{"formula": "the gas-phase reaction GeMe3(NHtBu) → GeMe3 + NHtBu", "xc": "a collision-limit estimate on ωB97M(2)//PBE0-D3(BJ)", "remark": "not checked against measurements", "log10 of the upper-bound first-order rate constant (s⁻¹) in the high-pressure limit at 200 °C": -18.9, "log10 of the upper-bound first-order rate constant (s⁻¹) in the high-pressure limit at 300 °C": -12.1, "log10 of the upper-bound first-order rate constant (s⁻¹) in the high-pressure limit at 400 °C": -7.4}
{"formula": "gas-phase reaction Si(iPr)(OMe)3 → Si(OMe)3 + iPr", "xc": "a collision-limit estimate on ωB97M(2)//PBE0-D3(BJ)", "remark": "not checked against measurements", "log10 of the upper-bound first-order rate constant (s⁻¹) in the high-pressure limit at 200 °C": -21.7, "log10 of the upper-bound first-order rate constant (s⁻¹) in the high-pressure limit at 300 °C": -14.4, "log10 of the upper-bound first-order rate constant (s⁻¹) in the high-pressure limit at 400 °C": -9.2}